MoNb2 (space group I4/mmm) | r2SCAN meta-GGA (remark: metallic, and in good metals electrons carry most of the heat) | electronic thermal conductivity by Wiedemann Franz at 300 K (PBEsol): 89 W/(m K) | bulk over shear modulus: 3.77 | longitudinal sound speed: 5.49 km/s | transverse sound speed: 2.43 km/s | mean sound speed: 2.74 km/s | Debye temperature: 317 K | minimum lattice thermal conductivity: 0.87 W/(m K)